First-principles data

| Formula | System | Theory | Remark | Result |
|---|---|---|---|---|
| TiN(111), with a full layer of O in the places of the next N, and H on one O in three, carrying the product of O-H* + CoCp(CO)2 → O-Co(CO)2* + CpH | reaction Co(CO)2* + H2 → Co(CO)(H2)* + CO, A = 0.93 nm², P = 10 Pa | transition-state theory on optB88-vdW//r²SCAN+rVV10 | not checked against measurements; includes a rearrangement of the surface; the precursor's own reaction is doubtful | log10 of the net rate per site in s⁻¹ at 150 °C, ignoring competing reactions -8.8; log10 of the net rate per site in s⁻¹ at 250 °C, ignoring competing reactions -6.4; log10 of the net rate per site in s⁻¹ at 350 °C, ignoring competing reactions -4.9; log10 of the net rate per site in s⁻¹ at 450 °C, ignoring competing reactions -3.8 |
| OH-terminated amorphous SiO2 (4.1 OH nm⁻²) | reaction O-[C3H9Si]* + Mn(iPr-amd)2 → O-Mn(iPr-amd)* + [C3H9Si]iPr-amd (Mn(iPr-amd)2 = bis(N,N'-diisopropylacetamidinato)manganese) at a full inhibitor layer of (dimethylamino)trimethylsilane (bound by SiMe3(NMe2) + H* → SiC3H9* + C2H7N; 2.8 per nm²), less one molecule per cell,, A = 1.45 nm², P = 10 Pa | transition-state theory on optB88-vdW//r²SCAN+rVV10 | not checked against measurements; a higher saddle may lie on the way; an unconfirmed saddle; crowded by its periodic images; one patch of a glass that a learned potential made; the slab has a lower form; with estimated vibrations | log10 of the net rate per site in s⁻¹ at 150 °C, ignoring competing reactions -26.1; log10 of the net rate per site in s⁻¹ at 250 °C, ignoring competing reactions -22.3; log10 of the net rate per site in s⁻¹ at 350 °C, ignoring competing reactions -19.6 |
| OH-terminated amorphous HfO2 (6.7 OH nm⁻²) | reaction O-H* + Hf(NMe2)4 → O-Hf(NMe2)3* + HNMe2 (Hf(NMe2)4 = tetrakis(dimethylamido)hafnium) at a full inhibitor layer of butanoic acid (bound by nPrCOOH + OH* → C4H7O2* + H2O; 5.0 per nm²), A = 1.19 nm², P = 10 Pa | transition-state theory on HSE06-D3(BJ)//r²SCAN+rVV10 | not checked against measurements; from a constrained structure, not a true saddle; one patch of a glass that a learned potential made; the final products' energy is unknown; with estimated vibrations | log10 of the net rate per site in s⁻¹ at 150 °C, ignoring competing reactions -71.4; log10 of the net rate per site in s⁻¹ at 250 °C, ignoring competing reactions -58.8; log10 of the net rate per site in s⁻¹ at 350 °C, ignoring competing reactions -50.2 |
| pristine Ru(0001) | reaction Rh(acac)3 → C15H20O6Rh* + H* (by C-H scission; Rh(acac)3 = tris(acetylacetonato)rhodium) at a full inhibitor layer of aniline (bound by aniline → C6H6N* + ½ H2; 1.9 per nm²), A = 1.57 nm², P = 10 Pa | transition-state theory on r²SCAN+rVV10 | not checked against measurements; assumes that the H is carried off; with estimated vibrations | log10 of the net rate per site in s⁻¹ at 150 °C, ignoring competing reactions 2.1; log10 of the net rate per site in s⁻¹ at 250 °C, ignoring competing reactions 0.6; log10 of the net rate per site in s⁻¹ at 350 °C, ignoring competing reactions -0.4 |
| pristine W(110) | reaction [C8H20NSi]* + HfCl4 → Cl* + [C8H20NSi]HfCl3* at a full inhibitor layer of (tert-butyl)(dimethylamino)dimethylsilane (bound by SiMe2(tBu)(NMe2) → SiC8H20N* + ½ H2; 2.0 per nm²), A = 1.48 nm², P = 10 Pa | transition-state theory on optB88-vdW//r²SCAN+rVV10 | not checked against measurements; an unconfirmed saddle; the product can fall back, so it assumes a further step that takes 1 s; with estimated vibrations | log10 of the net rate per site in s⁻¹ at 150 °C, ignoring competing reactions -20.2; log10 of the net rate per site in s⁻¹ at 250 °C, ignoring competing reactions -19.0; log10 of the net rate per site in s⁻¹ at 350 °C, ignoring competing reactions -18.2 |
| pristine Cu(111) | reaction HfCp(OMe)3 → Hf(OMe)3* + C5H5* (HfCp(OMe)3 = (cyclopentadienyl)trimethoxohafnium) at a full inhibitor layer of aniline (bound by aniline → C6H6N* + ½ H2; 5.4 per nm²), less one molecule per cell,, A = 1.48 nm², P = 10 Pa | transition-state theory on r²SCAN+rVV10 | not checked against measurements; from a constrained structure, not a true saddle; the product can fall back, so it assumes a further step that takes 1 s; the top may be a constrained point on the way into the layer; with estimated vibrations | log10 of the net rate per site in s⁻¹ at 150 °C, ignoring competing reactions -20.6; log10 of the net rate per site in s⁻¹ at 250 °C, ignoring competing reactions -19.3; log10 of the net rate per site in s⁻¹ at 350 °C, ignoring competing reactions -18.3 |